Simulation summary

r2SCAN+U predicts that BiFe2InO6 [R3] has an elastic modulus c11 of 294 GPa, an elastic modulus c12 of 148 GPa, an elastic modulus c13 of 94.0 GPa, an elastic modulus c33 of 201 GPa, an elastic modulus c44 of 64.2 GPa and an elastic modulus c14 of 8.6 GPa. DFT-r2SCAN gives tetragonal Hf2Ni9Ge [P4/mmm] a plasma energy of 2.08 eV, a square root of the mean-square Fermi velocity of 3.66 ×10⁵ m/s, a λ × ρ0 of 42.3 ×10⁻¹⁶ Ω m², a min. plasma freq. of 1.56 eV, a ħω_p (max) of 2.30 eV and a ρ × λ (best axis) of 33.7 ×10⁻¹⁶ Ω m².